transition-state theory on rev-vdW-DF2//r2SCAN+rVV10 predicts that MoO2Cl2 adsorbed on a full inhibitor layer of bis(dimethylamino)dimethylsilane (bound by SiMe2(NMe2)2 + H* → SiC4H12N* + C2H7N; 2.1 per nm²), less one molecule per cell, on amorphous SiO<sub>2</sub> with 4.1 OH per 100 Å² of surface (1.45 nm² surface unit cell, gas-phase pressure of 10 Pa) (remark: not checked against measurements; a better pose may have been missed; one patch of a glass that a learned potential made; the reference layer relaxed to a lower form; the slab has a lower form; with estimated vibrations) has a log10 of the equilibrium fractional coverage by the intact molecule, ignoring reactions (400 °C) of -9.6.